First-principles data

crystal & system & method & remark & ¹⁷O quadrupole coupling C_Q (eQV_zz/h) [MHz] \\
\hline
low-density amorphous InGaZnO₄ (5.53 g/cm³) & O atom (bonded to 1 In, 1 Ga and 1 Zn; 2.96 Å from the defect) at an O vacancy holding one H (charge -1; as H on metal; the missing O was bonded to 2 In and 1 Zn; nearest metals In at 2.0 Å, In at 2.1 Å, Zn at 2.7 Å, Zn at 3.5 Å and In at 3.6 Å) & LAK on r²SCAN geometries & such values missed their lab check; a learned potential made the glass; it may ionize in a larger cell; metals trap two of the electrons, and in HSE06 such forms are almost never as stable as charge +1 & 4.71 \\